Crystal; Symmetry; Case; experiment; Method; Theoretical Eg [eV]
NiAs-type manganese(II) selenide; P6_3/mmc, hexagonal; +3% equibiaxial strain in (0001), other strain components zero; unstrained MnSe (NaCl type, Fm-3m): band gap 2.5 eV; GGA-PBEsol; 0.30
titanium mononitride (TiN); -; at 12 GPa; TiN (rock-salt (B1), Fm-3m) at ambient pressure: band gap 0 eV (a metal, no gap); r²SCAN+rVV10; 0.00
In6WO12; R-3, rhombohedral; +1% [11-20] uniaxial strain; -; r²SCAN; 2.64
La2LuAl3O9; Cmmm, orthorhombic; -; -; HSE06@PBE; 5.04